Simulation summary

gas-phase DEA reaction CH₂I + e⁻ → CHI + H⁻ | r2SCAN-D4//ωB97X-D3(BJ) (remark: not checked against measurements; a ground state's spin is unsure) | thermochemical threshold energy at 0 K 3.95 eV
gas-phase dissociative ionization e⁻ + MoO2(NEtMe) → MoO2⁺ + NEtMe + 2 e⁻ | r2SCAN-D4//ωB97X-D3(BJ) (remark: not checked against measurements) | thermochemical threshold energy at 0 K 12.43 eV
the gas-phase dissociative ionization e⁻ + SbMe2(iPr) → SbMe(iPr)⁺ + CH3 + 2 e⁻ | r2SCAN-D4//ωB97X-D3(BJ) (remark: not checked against measurements) | thermochemical threshold energy at 0 K 9.57 eV
gas-phase dissociative ionization e⁻ + MoCl4(OtBu) → MoCl3(OtBu)⁺ + Cl + 2 e⁻ | PBE0-D3(BJ)//ωB97X-D3(BJ) (remark: not checked against measurements) | thermochemical threshold energy at 0 K 10.14 eV
dissociative electron attachment to gas-phase CrOF₃ yielding CrOF₂⁻ + F | PBE0-D3(BJ)//ωB97X-D3(BJ) (remark: not checked against measurements; the double hybrid and the other functionals disagree) | thermochemical threshold energy at 0 K 1.07 eV
gas-phase dissociative ionization e⁻ + MoO(Me-amd)2 → MoO(Me-amd) + Me-amd⁺ (rearranged) + 2 e⁻, Me-amd: N,N'-dimethylacetamidinato | ωB97M-V//ωB97X-D3(BJ) (remark: not checked against measurements) | thermochemical threshold energy at 0 K 12.88 eV
e + SiF → Si+ + F- + e (ion-pair production, gas phase) | PBE0-D3(BJ)//ωB97X-D3(BJ) (remark: not checked against measurements) | thermochemical threshold energy at 0 K 10.92 eV
the gas-phase dissociative ionization e⁻ + NiI → Ni + I⁺ + 2 e⁻ | r2SCAN-D4//ωB97X-D3(BJ) (remark: not checked against measurements; includes a large, rough spin-orbit shift; an electronic state is unsure) | thermochemical threshold energy at 0 K 13.19 eV
electron-impact ion-pair formation from gas-phase Mo(CO)(PF₃) yielding Mo(CO)⁺ and PF₃⁻ | ωB97M-V//ωB97X-D3(BJ) (remark: not checked against measurements; unsure, as CCSD(T) disagrees; a ground state's spin is unsure) | thermochemical threshold energy at 0 K 7.94 eV
gas-phase DEA channel W(CF₃)F₅ + e⁻ → WF₅ + CF₃⁻ | ωB97M-V//ωB97X-D3(BJ) (remark: not checked against measurements) | thermochemical threshold energy at 0 K -0.14 eV
F⁻ formation from gaseous InF₂Br by electron-induced ion-pair dissociation, leaving InFBr⁺ | ωB97M-V//ωB97X-D3(BJ) (remark: not checked against measurements) | thermochemical threshold energy at 0 K 9.40 eV
gas-phase dissociative ionization e⁻ + ZnEt2(NH3) → ZnEt(NH3) + C2H5⁺ + 2 e⁻ | ωB97M-V//ωB97X-D3(BJ) (remark: not checked against measurements) | thermochemical threshold energy at 0 K 10.90 eV